We ran AM05 on Al2AsGaInP3 [Amm2, No. 38] and found that its energy of mixing ΔE_mix (reference states: InGa3P3As and InAl3P3As, both in space group Amm2) is -1.699 meV/atom.